Calculated properties

Task: estimate the r²SCAN result for a P_S center in tetragonal Ag2CaGaS4 in I-42m (site fraction 1/16).
Answer: substitution energy E_sub 1.84 eV

Q: What does TM give for a Hg_In center (next to 1 In and 3 Se) in monoclinic GaIn2Se3 in C2/m (site fraction 1/12) (remark: doubtful: it includes the strain energy of another functional's geometry)?
A: The substitution energy E_sub is 1.37 eV.

Task: estimate the GGA-PBEsol result for substitutional sodium on the cobalt site in gamma′-Co3Ta (1 in 24).
Answer: substitution energy E_sub 4.18 eV

Q: What does r²SCAN+D3(BJ)+SOC give for a Se_Cl center in orthorhombic Ba3Cl2Si in Immm (site fraction 1/10) (remark: doubtful: it includes the strain energy of another functional's geometry)?
A: The substitution energy E_sub is 0.31 eV.

Task: estimate the GGA-PBEsol result for Pb substituting for Mg in Ba2SrMg in P4/mmm (1 in 8).
Answer: substitution energy E_sub -1.28 eV

Q: What does AM05 give for Se substituting for P in Ga3AlP4 in I-42m (1 in 16) (remark: doubtful: it includes the strain energy of another functional's geometry)?
A: The substitution energy E_sub is 0.69 eV.

Q: What does HSE give for Ru substituting for Ta in alpha-Ta2C in P-3m1 (1 in 18)?
A: The substitution energy E_sub is 1.95 eV.

Task: estimate the r²SCAN result for a Sb_Y center in AlB2-type B2Y (site fraction 1/18).
Answer: substitution energy E_sub 3.48 eV